Calculated properties

compound	space group	case	functional	result
In3GaP4	P3m1	-1% uniaxial strain along [1-100]	GFN1-xTB (tight binding)	E_strained − E_unstrained 0.628 meV atom⁻¹; axial stress under uniaxial loading (tensile positive) -0.788 GPa
titanium oxide TiO2	P6422, no. 181	(0001)-plane biaxial strain: -1%	GGA-PBEsol	E_strained − E_unstrained 0.895 meV atom⁻¹; mean biaxial stress (tension positive) -0.684 GPa
scandium copper indium oxide ScCu3In2O6	C2/m, no. 12	(001)-plane biaxial strain: +2.4%	GGA-PBEsol	E_strained − E_unstrained 8.255 meV atom⁻¹; mean biaxial stress (tension positive) 4.209 GPa
NbMo3N4	C2/m	+0.5% biaxial strain in the (010) plane	PET-MAD-S 1.6 (machine-learned potential)	E_strained − E_unstrained 0.899 meV atom⁻¹; mean biaxial stress (tension positive) 2.755 GPa
indium aluminum nitride In3AlN4	Pm, no. 6	uniaxial strain ∥ [100]: +1%	PET-OMAD-S (machine-learned potential)	E_strained − E_unstrained 1.002 meV atom⁻¹; axial stress under uniaxial loading (tensile positive) 2.248 GPa
Al	Fm-3m	+1% biaxial strain in the (001) plane	MEAM (force field)	E_strained − E_unstrained 0.740 meV atom⁻¹; mean biaxial stress (tension positive) 0.901 GPa
hafnium platinum silicide HfPtSi	Pnma, no. 62	uniaxial strain ∥ [001]: +1.5%	PET-OMat-S+D3(BJ) (machine-learned potential)	E_strained − E_unstrained 3.157 meV atom⁻¹; axial stress under uniaxial loading (tensile positive) 4.251 GPa
pyrite-type RuS2	-	uniaxial strain ∥ [111]: -3%	PET-OMAD-S (machine-learned potential)	E_strained − E_unstrained 9.938 meV atom⁻¹; axial stress under uniaxial loading (tensile positive) -7.356 GPa